DFT results

| Formula | Symmetry | System | Functional | Remark | Result | measured |
|---|---|---|---|---|---|---|
| Ge$_3$Ga$_3$Sb$_3$SeS$_2$ | P31m, No. 157 | -2% uniaxial strain parallel to [11$\bar{2}$0] | r2SCAN+D3(BJ) | - | lowest optical phonon at the zone centre (negative if imaginary) 55.59 cm⁻¹ | - |
| perite BiPbO$_2$Cl | - | - | PBEsol | - | formation energy -1.3 eV per atom | - |
| TiNiGe | F-43m | on the lattice of TiNiSn | PBEsol | - | largest spin moment on one atom 0.000 μB | - |
| Zn$_7$S$_4$TeSe$_2$ | Cm, No. 8 | - | HSE06 | - | volume 22 Å³ per atom | - |
| AgInTe2O8 | C2/m | +3% biaxial strain in the (001) plane | PBEsol | doubtful: it relaxed to a cell whose proportions differ from the given one's by over 8% | volume 16 Å³ per atom | - |
| La$_2$PTe | R$\bar{3}$m, No. 166 | - | SG4 | without LO-TO splitting | highest zone-center phonon frequency 254 cm⁻¹ | - |
| Ba2CoAgN | P4/mmm | - | r2SCAN | - | volume 24 Å³ per atom | - |
| BaFBr | Pnma, No. 62 | - | PBEsol | without LO-TO splitting | highest zone-center phonon frequency 273 cm⁻¹ | - |
| Ru$_9$Mo$_2$Nb | P$\bar{3}$m1, No. 164 | - | PBEsol | - | volume 14 Å³ per atom | - |
| PdNb$_2$ | P4/nmm, No. 129 | at p = 2 GPa | HSE12s | - | volume 17 Å³ per atom | - |
| Sn$_3$GeRuP$_4$ | P1, No. 1 | - | PBEsol | - | formation energy -0.2 eV per atom | - |
| Sn$_3$SSe$_5$ | R3, No. 146 | - | LDA | - | hole mass (harmonic mean over directions) 0.820 m_e | - |
| Fe$_2$Pb$_2$OS$_2$F$_2$ | I4/mmm, No. 139 | - | r2SCAN+rVV10 | - | net magnetic moment 0.9 μB per atom | - |
| hexagonal tricobalt nitride | - | - | LDA | - | density of states within about 0.2 eV of the Fermi level 1.136 states/eV per atom; spin polarisation near the Fermi level -47.43 %; largest spin moment on one atom 0.892 μB | - |
| CaSnO3 | Cmcm | - | r2SCAN | - | formation energy -2.5 eV per atom | - |
| TiSrBaS$_4$ | P2$_1$/m, No. 11 | - | HSE06 | - | lattice constant a 6.880 Å; lattice constant b 6.795 Å; lattice constant c 8.638 Å; density 3.472 g/cm³; mean distance to the nearest neighbour 2.481 Å; β of the conventional cell 108.2 ° | - |
| ThSi2-type yttrium disilicide | - | -1.5% equibiaxial strain in (110) | PBEsol | - | density of states within about 0.2 eV of the Fermi level 0.420 states/eV per atom; energy relative to the unstrained cell 5.074 meV/atom; mean in-plane stress, positive in tension -2.975 GPa | - |
| AgScSnS4 | Imma | - | PET-OMAD-S (machine-learned potential) | - | shear modulus (Hill average) 23.88 GPa; Young's modulus (Hill average) 64.44 GPa; Poisson's ratio (Hill average) 0.349; longitudinal speed of sound in a polycrystal 4.843 km/s; transverse speed of sound in a polycrystal 2.332 km/s; elastic Debye temperature 280.3 K | - |
| ZnAg$_3$La$_4$ | P4/mmm, No. 123 | at p = 8 GPa | vdW-DF3-opt2 | - | volume 24 Å³ per atom | - |
| Zn$_2$CdMg$_2$Se$_5$ | I$\bar{4}$m2, No. 119 | - | r2SCAN+D3(BJ) | - | calculated band gap 2.1 eV | - |
| LuY$_2$LaO$_6$ | P3m1, No. 156 | -1% equibiaxial strain in (0001) | HSE06 | - | calculated smallest direct gap 5.838 eV; energy relative to the unstrained cell 2.506 meV/atom; mean in-plane stress, positive in tension -2.898 GPa | - |
| Sr$_3$PN | Cm, No. 8 | - | r2SCAN | doubtful: the cell and its end members may not have kept one structure | energy of mixing from Sr3N2 and Sr3P2 in the C2/m structure 97.61 meV/atom | - |
| antifluorite potassium sulfide | - | - | r2SCAN | - | formation energy -1.3 eV per atom | formation enthalpy -91 kcal/mol (298 K) |
| GaIrS | Pmn2$_1$, No. 31 | - | DD-PBE0 | - | calculated smallest direct gap 1.191 eV | - |